Simulation summary

compound; system; functional; remark; change in s-orbital occupation in the atomic sphere relative to the same atom in the defect-free structure
amorphous In-Ga-Zn oxide (In:Ga:Zn = 2:1:2); "In atom (with a share of the trapped electrons; neighbours O at 2.11, 2.17, 2.22 and 2.31 Å; nearest metal In at 2.84 Å; 2.1 Å from the defect) at an O vacancy with one H 2.9 Å away (charge -1; as H on metal; the missing O was bonded to 2 Ga and 1 Zn; the metals nearest to the vacant site are In at 2.1 Å, In at 2.1 Å, Zn at 2.2 Å, Zn at 3.3 Å and Ga at 3.4 Å)"; DFT (r2SCAN); "a learned potential made the glass; it may ionize in a larger cell; metals trap two of the electrons, and in HSE06 such forms are almost never as stable as charge +1; includes a lasting rearrangement of the glass"; 0.09
amorphous oxide of In and Ga in the atomic ratio 2:1; "In atom (with a share of the trapped electrons; neighbours O at 2.12, 2.21 and 2.28 Å; nearest metal In at 3.28 Å; 3.05 Å from the defect) at an O vacancy holding one H (charge -1; as H on metal; the missing O was bonded to 2 In and 1 Ga; nearest metals Ga at 1.9 Å, In at 2.2 Å, In at 2.3 Å, In at 3.0 Å and In at 3.6 Å)"; DFT (r2SCAN); "a learned potential made the glass; it may ionize in a larger cell; metals trap two of the electrons, and in HSE06 such forms are almost never as stable as charge +1; includes a lasting rearrangement of the glass"; 0.29